Computed values

compound; space group; method; result
Al3PtY3; C2/m; r2SCAN; "Y-4d N(E_F) per eV per Y atom 0.77; Pt-5d N(E_F) per eV per Pt atom 0.19; Al-3p N(E_F) per eV per Al atom 0.37"
NiNa2KO2; P21/c; r2SCAN; m_e* along [101] 10 m₀
ScLaGe2; Pnma; r2SCAN; "absorptive part of the interband relative permittivity at 0.5 eV 47; absorptive part of the interband relative permittivity at 0.75 eV 26; absorptive part of the interband relative permittivity at 1 eV 22; absorptive part of the interband relative permittivity at 1.25 eV 18; absorptive part of the interband relative permittivity at 1.5 eV 15; absorptive part of the interband relative permittivity at 2 eV 14"
Pd12La2As7; P-3; r2SCAN; "d_NN(Pd–As) 2.47 Å; d_NN(La–As) 3.21 Å"
RbCuGa2Cl8; P-3; r2SCAN + SOC; "valence-band spin splitting 0.00 meV; valence-band spin-splitting coefficient α 0.00 eV Å; conduction-band spin splitting Δ_c 0.00 meV; spin-splitting coefficient α_CB 0.00 eV Å"
Al5Fe2Zr; Cmme; r2SCAN; largest on-site spin moment (sphere-integrated) 2.32 Bohr magnetons
Zr6Rb4CCl18; C2/m; r2SCAN+rVV10; "d_NN(Zr–C) 2.29 Å; d_NN(Zr–Cl) 2.52 Å; d_NN(Rb–Cl) 3.12 Å"
Ba2Ir2Sn; C2/c; r2SCAN; density of states at the Fermi level with spin-orbit coupling 0.15 per eV per atom